Simulation summary

| Crystal | Theory | Remark | Result |
|---|---|---|---|
| CaSi contact on Si(111), with segregated Ba | r²SCAN with HSE06 band edges | this method failed its lab check | electron barrier 0.71 eV; hole barrier 0.41 eV |
| V(110) on YOF(0001) (rhombohedral oxyfluoride structure) | r²SCAN+rVV10 with HSE06 band edges | - | electron barrier 2.35 eV |
| ThN(100) (Fm-3m)/AgAlTe2(110) (I-42d) interface | r²SCAN+rVV10 | - | shortest distance across 2.70 Å; interface dipole -1.71 eV |
| α-FeSi2 on O-terminated diamond(001) | r²SCAN | - | interface energy -3.65 J/m² |
| Pnna GeAsSe(001) on Fm-3m Na2Se(110) | r²SCAN+rVV10 | - | work of separation 0.25 J/m²; shortest distance across 3.00 Å; interface dipole 0.36 eV |
| Zr2Ni(101) (I4/mcm)/LiNbO3(11-20) (R3c) Schottky contact | r²SCAN+rVV10 with HSE06 band edges | this method failed a lab check: a barrier's change between two metals on one substrate | electron barrier 0.64 eV; hole barrier 4.40 eV |
| single-layer WSSe (S side down) in contact with Co(10-10) | r²SCAN+rVV10 | - | unrelaxed work of separation 1.098 J/m²; spacing 2.078 Å; work function of the contact 4.828 eV; change of vacuum level on adding the sheet -0.953 eV |
| Ti5Si4(001) (P41212)/RuSb2(101) (Pnnm) interface | r²SCAN+rVV10 | this method failed a lab check: work of separation | work of separation 3.26 J/m² |